Calculated properties

| Formula | Case | Method | Remark | Result |
|---|---|---|---|---|
| atomic Cl adsorbed on Al/Co-terminated CoAl(110) precovered with 6.6 H per nm² | 0.91 nm² cell | rev-vdW-DF2 | this method missed its lab check on clean surfaces | chemisorption or physisorption energy (negative if bound) -3.63 eV; coverage-induced change in adsorption energy from the clean surface (positive if weaker) 0.19 eV |
| Zr(NEtMe)4 adsorbed on bare GaN(10-10) | molecular adsorption, coverage 0.55 nm⁻² | RPBE-D3//r2SCAN+rVV10 | not checked against measurements; partly dissociated, with a bond stretched by over 18% | E_slab+ads − E_slab − E_ads,free -4.17 eV |